Computed values

Within DFT-HSE06, RhPt6Ag3 [P3m1] is found to have a calculated band gap of 0.0 eV.
Within rSCAN, Zn6STe5 [P3m1] is found to have an onset of strong absorption (10 per μm) of 3.061 eV, a reflectance at 589 nm of 25.46 %, a refractive index at 589 nm of 3.035, an extinction coefficient at 589 nm of 0.076, a refractive index at 193 nm of 1.677 and an extinction coefficient at 193 nm of 2.502.
Cd2LaNi [Cmcm] (+1.5% uniaxial strain along [010]) was studied in DFT-r2SCAN, where its calculated band gap equals 0.0 eV.
WCr2PtC [P4/mmm] (-0.5% biaxial strain in the (001) plane) was studied in DFT-HSE06, where its magnetic moment equals 0.0 μB/atom.
La2Te2S [R-3m] (-1.5% biaxial strain in the (0001) plane) was studied in r²SCAN+D4, where its hole mass (harmonic mean over directions) equals 0.643 m_e, its energy relative to the unstrained cell equals 3.380 meV/atom and its mean in-plane stress, positive in tension equals -1.004 GPa.
Cd7S3Te4 [R3m] was studied in revTPSS (remark: doubtful: it includes the strain energy of another functional's geometry), where its formation energy equals -0.4 eV/atom.
C6H5FN2 [P-1] was studied in r²SCAN+D3(BJ) (remark: doubtful), where its electron effective mass equals 5.38 m_e.
Within DFT-PBEsol, ordered Cs0.5K0.5TlSe2 [I422] (I422 order with 100% unlike pairs) is found to have a volume of 31 Å³/atom.
NaBrF6 [R-3m] was studied in DD-r²SCANH, where its calculated smallest direct gap equals 7.600 eV.
ordered LaAl0.5In0.5O3 [R-3] was studied in DFT-PBEsol (remark: without LO-TO splitting), where its highest zone-center phonon equals 687 cm-1.
Within DFT-PBEsol, rubidium dibromoiodide [R-3m] is found to have a hole mass (harmonic mean over directions) of 1.876 m_e.
Sr2Ti2P2OF2 [I4/mmm] was studied in SevenNet-l3i5 (machine-learned potential), where its lowest optical phonon at the zone centre (negative if imaginary) equals -146.4 cm⁻¹.
Ti8Ni [I4/mmm] was studied in DFT (LDA), where its density of states within about 0.2 eV of the Fermi level equals 1.823 states/eV per atom.
LaBaO2Br [I4mm] (on the lattice of LaPbO2Br) was studied in DFT-r2SCAN, where its bulk modulus equals 53 GPa.
Within DFT-PBEsol, TaCoAg [Cmcm] is found to have a density of states within about 0.2 eV of the Fermi level of 0.647 states/eV per atom.
Within optB88-vdW, RePtS2Se2 [Cm] (on the lattice of TaPtS2Se2) is found to have a density of states within about 0.2 eV of the Fermi level of 0.668 states/eV per atom.
Within HISS, Pb2Zn5S7 [R3m] is found to have a volume of 23 Å³/atom.
Within DFT-r2SCAN, PbGe8Si3 [P3m1] is found to have a formation energy of 0.1 eV/atom.
Within DFT-HSE06, TaAu5 [P-62m] is found to have a density of states within about 0.2 eV of the Fermi level of 0.275 states/eV per atom.
Within MACE-MPA-0 (machine-learned potential), Ni4Cu3Zn [I4/mmm] is found to have a formation energy of 0.0 eV/atom.
Within WC, In3Al2PSb4 [C2] is found to have a hole mass (harmonic mean over directions) of 0.081 m_e.
Cs2TlInCl6 [P4/mmm] was studied in PET-OMAD-S (machine-learned potential), where its elastic constant C44 equals 4.89 GPa, its Poisson's ratio (Hill average) equals 0.333, its longitudinal speed of sound in a polycrystal equals 2.910 km/s, its transverse speed of sound in a polycrystal equals 1.457 km/s and its elastic Debye temperature equals 153.2 K.
Ni8CuAu3 [P-6m2] was studied in PET-OMat-S (machine-learned potential), where its lowest optical phonon at the zone centre (negative if imaginary) equals -76.80 cm⁻¹.
Within DFT-r2SCAN, AgCuAuI2Br2 [Aem2] is found to have a volume of 31 Å³/atom.
CrRu2MgZn [Pmmn] (+0.75% biaxial strain in the (100) plane) was studied in DFT-r2SCAN, where its longest distance from Cr to its first shell of neighbours equals 3.128 Å and its strain normal to the (100) plane equals -0.637 %.
Within DFT-r2SCAN, LaNiRuGe2 [P4/nmm] is found to have a volume of 18 Å³/atom.
Within DFT-r2SCAN, ordered In0.5Ga0.5F3 [R-3] is found to have a lattice constant a of 5.075 Å, a lattice constant c of 13.89 Å and a density of 4.798 g/cm³.
Within DFT-PBEsol, Pu2SOF2 [P-4m2] is found to have a lattice constant a of 4.103 Å, a lattice constant c of 5.917 Å, a density of 9.574 g/cm³ and a mean distance to the nearest neighbour of 2.498 Å.
AlB5N6 [P3m1] (-1.2% biaxial strain in the (10-10) plane) was studied in vdW-DF-C09, where its calculated smallest direct gap equals 4.744 eV.
Cd2Zn4STe2Se3 [Cm] (-1% biaxial strain in the (001) plane) was studied in DFT-HSE06, where its calculated band gap equals 1.8 eV.
Within CAM-B3LYP, SZO [Pnma] (+2.4% uniaxial strain along [100], other dimensions held) is found to have a calculated band gap of 8.5 eV.
Within DFT-PBEsol, Ga5N2P2As [Imm2] (-1% uniaxial strain along [010]) is found to have an electron effective mass of 0.07 m_e.